Compound, Space group, Case, Method, Remark, Result
lead zirconate titanate 50/50, "R3m, rhombohedral", Si_Zr defect, DFT (r2SCAN), this charge state isn't settled, "nearest-neighbour Si–O distance, charge state -2 1.66 angstrom; Si off-site displacement, q = -2 0.77 angstrom"
Ta₂O₅ glass, -, "reaction Ta-O + HF → Ta-F + H-O of one molecule with one Ta-O bond, at one 1.89 Å bond picked for a low product, with the attacked Ta bonded to 6 O, and the leaving O to 2 Ta at an angle of 151° to the bond, in the product", r2SCAN+rVV10, a learned potential made the glass; other bonds change too; the molecule splits at another bond first; the attacked bond doesn't fully break, Bader charge on the attacked Ta atom 3.00 e; QTAIM charge of the leaving O atom -1.32 e; Bader charge q of the F from the incoming molecule -0.77 e; Bader charge on the transferred H atom 0.66 e
amorphous InGaZnO4, -, "Ga atom (bonded to 4 O; 3.65 Å from the defect) at an O vacancy (charge 0; the missing O was bonded to 2 In and 1 Zn; nearest metals In at 1.7 Å, In at 2.0 Å, Zn at 2.6 Å, Ga at 3.4 Å and Ga at 3.7 Å)", DFT (r2SCAN), not checked against measurements; a learned potential made the glass; with the core hole its sign may differ, initial-state Ga 1s core-level shift (CLS) from the mean Ga binding energy in the defect-free film 0.02 eV; defect-induced initial-state shift in the Ga 1s binding energy of the same atom 0.07 eV
wurtzite Al₀.₆₇Sc₀.₃₃N with 8.33% La on the cation sublattice, -, "(0001) film, in-plane biaxial strain -1%, a single quasi-random Al₂₈Sc₁₆La₄N₄₈ configuration, best (lowest) unconstrained path found for reversing P in 48 f.u.", r2SCAN+rVV10, -, transition-state volume per cation 24.74 Å^3; c/a ratio at the saddle point 1.596; theoretical energy gap (at the transition state) 2.72 eV
clean Si(001)-2×1, -, "reaction PH3(g) → PH2* + H* (dissociative adsorption; PH2 goes to the Si atom and H to the Ga atom) at the two atoms of one dimer (bare Si and bare Ga), 2.36 nm² cell", rev-vdW-DF2//r2SCAN+rVV10, r2SCAN+rVV10 missed its lab check on barriers, ETS relative to separated reactants 0.03 eV; reverse reaction barrier 1.32 eV
(100) surface of Si₀.₅Ge₀.₅ in the 2×1 reconstruction with one H at each end of every dimer, -, "etch step (*Si)SiH3 + *Ge-H → *Si + *Ge + SiH4(g) (SiH4 leaving, with a neighbour's H; once the site has reacted with 2 H2), before its 2.35 Å bond breaks, the reacting Si has bonded neighbors H at 1.48, 1.48, 1.49 Å and Si at 2.35 Å, simulation cell area 1.22 nm²", HSE06-D3(BJ)//r2SCAN+rVV10 with a ωB97M-V cluster correction, r2SCAN+rVV10 missed its lab check on barriers; one random arrangement of the alloy, reaction barrier height 1.76 eV
perovskite modification of SrHfO₃, -, "(110) film, -2% biaxial epitaxial strain, Pnma", r2SCAN+rVV10, not checked against measurements, O-projected weight of the valence band edge 0.93; Hf-projected weight of the valence band edge 0.06; fractional contribution of hafnium to the conduction band edge 0.82; fractional contribution of strontium to the conduction band edge 0.13; fractional contribution of oxygen to the conduction band edge 0.05
a-GaZnO (Ga:Zn = 1:1), -, "O atom (bonded to 1 Ga and 2 Zn; 1.93 Å from the defect) at interstitial H (charge -1; as a hydroxyl; nearest metals Ga at 2.3 Å, Zn at 2.5 Å, Zn at 2.8 Å, Zn at 2.9 Å and Zn at 3.0 Å)", DFT (r2SCAN), "such values missed their lab check; a learned potential made the glass; metals trap two of the electrons, and in HSE06 such forms are almost never as stable as charge +1; includes a lasting rearrangement of the glass", ¹⁷O NMR quadrupolar coupling parameter C_Q 3.41 MHz; quadrupolar asymmetry parameter ηQ 0.46
aluminium antimonide, "F4̄3m, cubic", "shear displacement of 1/6[112̄] across the (111) slip plane, glide set, 3% normal compression of the slip plane, enthalpy-type fault energy at the fixed normal stress this strain produces", HSE06 on r2SCAN geometries, not checked against measurements, "unstable stacking fault energy γ_usf with relaxation only normal to the slip plane 1245 mJ/m²; γ-surface energy at the full slip vector, atoms relaxed only perpendicular to the slip plane 39.2 mJ/m²"
wurtzite GaN co-doped with Mg (25% of cation sites) and Nb (12.5% of cation sites), -, "stress-free, Ga₃₀Mg₁₂Nb₆N₄₈ SQS supercell, one configuration", r2SCAN+rVV10, -, effective coordination number around Ga 3.9; average bond length of Ga 1.951 angstrom; effective coordination number around Nb 3.9; average bond length of Nb 1.951 angstrom; effective coordination number around Mg 3.9; average bond length of Mg 2.048 angstrom
monoclinic HfO2, P21/c, "N on O's site next to a vacancy of O, charge 0, spin 1/2, on the O site with 4 Hf at a mean 2.20 Å and the O site with 3 Hf at a mean 2.08 Å, about C1 symmetry, nucleus: Hf with 6 O at 2.06 to 2.25 Å and 1 N at 2.19 Å, 6.16 Å from the atom with the most spin", r2SCAN on HSE06 geometries, "hardly checked against measurements for such a metal; the orbital term is left out, and may be large; the isotropic part lacks core polarization", Hf-177 isotropic HFCC 19.6 MHz; axial hyperfine constant b of hafnium-177 with A∥ = a + 2b 0.89 MHz
an isolated pair of neutral H and Sc atoms, -, "lowest electronic state found, head-on collision, by centre-of-mass energy", scalar-relativistic r2SCAN, not checked against measurements, turning-point distance for a collision energy of 1 eV 1.184 angstrom; turning-point distance for a collision energy of 3 eV 1.080 angstrom; turning-point distance for a collision energy of 10 eV 0.877 angstrom; turning-point distance for a collision energy of 30 eV 0.654 angstrom; turning-point distance for a collision energy of 100 eV 0.4407 angstrom; turning-point distance for a collision energy of 300 eV 0.2758 angstrom
HfRh₃B, "Pm3̄m, cubic", relaxed using the r2SCAN functional, LAK + Boltzmann transport with a constant relaxation time, "the same calculation in r2SCAN missed its lab check on Hall coefficients for a constant mean free path; its Fermi surface is small, so slight doping could change this greatly; it has a gap, or nearly one, in some functional, so may be no metal; the mean Hall coefficient's sign depends on the scattering that is assumed", "ordinary Hall effect (OHE) coefficient at 295 K (weak field, negative for electrons) -1010 ×10⁻¹⁰ m³/C"
splitting of CHNH₂* into co-products NH₂* and CH* on the (101̄1) face of ruthenium, -, -, harmonic transition-state theory on RPBE//rev-vdW-DF2, -, "log10(kf/s⁻¹) at 200 °C 3.8; log10(kf/s⁻¹) at 300 °C 5.5; log10(kf/s⁻¹) at 400 °C 6.7; log10 of the site-normalized backward rate constant in s⁻¹ at unit coverages, 300 °C -5.9"
"chlorinated rutile TiO2(110), with 2.6 terminal Cl and 2.6 bridging Cl per nm²", -, surface Ti atom (bonded to 5 O; 2.7 Å below the surface's top heavy atom; one of 3 alike), PBEsol ΔSCF on r2SCAN+rVV10 geometries, "its lab check passed, but had no case like this; the substrate's Ti line converged slowly; less sure for a transition metal in a compound", binding energy offset of the titanium 2p3/2 photoemission peak from the substrate's own peak -0.18 eV
fcc Cu asymmetric Σ75 grain boundary (3 4̄ 0)/(2 1̄1 10) (52.2°) with interstitial N, -, "MLIP stability rank 47/90 (rank 1 most stable), solute coverage 1.04 atoms/nm²", DFT (r2SCAN), may depend on the cell's size, shortest N–Cu interatomic distance 1.97 angstrom; Bader partial charge on the N solute -1.17 e; Voronoi volume of the N solute 8.7 Å^3
tantalum(IV) carbide, "Fm3̄m, cubic", "randomly distributed substitutional Si on Ta sites, 6% of Ta sites, equivalent to 2.9 per 100 total lattice sites, no thermal vibrations, isotropic average", r2SCAN + Kubo-Greenwood on PBEsol geometries, not checked against measurements, ρ_res 29.0 micro-ohm cm; residual electrical resistivity normalized by defect concentration 10 μΩ cm per % of sites
a-In–Ga–Zn–O with cation ratio In:Ga:Zn = 2:1:3, -, "In atom (with a share of the trapped electrons; neighbours O at 2.02, 2.23, 2.50 and 2.57 Å; H at 2.39 Å; nearest metal Zn at 2.46 Å; 1.86 Å from the defect) at an O vacancy holding one H (charge -1; as H on metal; the missing O was bonded to 1 In, 1 Ga and 2 Zn; nearest metals In at 1.9 Å, Ga at 1.9 Å, Zn at 2.4 Å, Zn at 2.4 Å and Zn at 3.4 Å)", DFT (r2SCAN), "not checked against measurements; a learned potential made the glass; it may ionize in a larger cell; metals trap two of the electrons, and in HSE06 such forms are almost never as stable as charge +1; without the cell's charged background, about 0.2 eV higher per unit of positive charge; with the core hole its sign may differ", initial-state In 1s core-level shift (CLS) from the mean In binding energy in the defect-free film 0.49 eV; defect-induced initial-state shift in the In 1s binding energy of the same atom 0.23 eV
corundum (aluminum(III) oxide), -, "Hᵢ–C_Al center, C3 geometry, q = 0", HSE06 at r2SCAN's lattice, -, bond length r(C–H) in the defect centre 1.043 angstrom
polar Pca2₁ ZrO₂ containing Sm on 12.5% of cation sites together with compensating O-site vacancies on 3.12% of O sites, -, "stress-free, Zr₂₈Sm₄O₆₂ SQS supercell, one configuration", r2SCAN+rVV10, a more distorted form of the stress-free polar phase is lower, effective coordination number around Sm 7.0; average bond length of Sm 2.355 angstrom; effective coordination number around Zr 6.5; average bond length of Zr 2.138 angstrom; effective coordination number around O 3.3; average bond length of O 2.151 angstrom
a-In–Ga–Zn–O with cation ratio In:Ga:Zn = 1:3:6, -, "random atom, free of defects", LAK ΔSCF on r2SCAN geometries, not checked against measurements; a learned potential made the glass, "Eb(In 3d, highest of 8 sites) − Eb(In 3d, defect-free film mean) 0.43 eV; 1σ scatter in ΔEB(In 3d) over 8 sites 0.21 eV; In 3d core-level shift (CLS) averaged over the 3 sites with 5 O as bonded neighbours and referenced to the mean In binding energy in the defect-free film 0.11 eV; In 3d core-level shift (CLS) averaged over the 5 sites with 6 O as bonded neighbours and referenced to the mean In binding energy in the defect-free film 0.08 eV; mean shift in O 1s core-electron binding energy (ΔCEBE) across 32 sites, measured from the oxygen average in the defect-free film -0.01 eV; lowest O 1s core-level shift among 32 sites, relative to the mean O 1s binding energy of the defect-free film -0.92 eV"
gaseous SiF3(StBu), -, name: (tert-butanethiolato)trifluorosilane, PBE0-D3(BJ)//ωB97X-D3(BJ), not checked against measurements, vertical ionization energy 9.68 eV; adiabatic ionization potential 9.25 eV; AEA to a weakly bound anionic complex of fragments 0.99 eV; anion vertical detachment energy (anion consists of loosely bound fragments) 3.48 eV
hydrogenated amorphous silicon carbon nitride (SiCN:H) with 21 at.% H (model composition Si₄₆N₃₂C₂₆H₂₈), -, "one He atom, at the diffusion bottleneck of one supercell, ring containing 9 Si, 5 C and 4 N, centred 1.21 Å from the nearest atom of the undistorted network, closest approach He···H 1.74 Å", rev-vdW-DF2 on r2SCAN+rVV10 geometries, not checked against measurements; the glass is a bond-switching model; bonds of the glass change, "percolation barrier for permeation through the glass, measured from the free gas 1.28 eV; diffusion barrier (highest point on the lowest-barrier path through the glass, relative to the lowest-energy site) 1.29 eV"
oxygen vacancy in amorphous Ga–Zn–O (Ga:Zn = 5:1), -, "Fermi energy at EC, chemical potential set by ½O₂", hybrid DFT (HSE06), a learned potential made the glass; not checked against measurements, "standard deviation among samples of the formation energy at the energetically most favorable site, charge +2 0.25 eV; standard deviation among samples of the formation energy at the energetically most favorable site, charge 0 0.18 eV"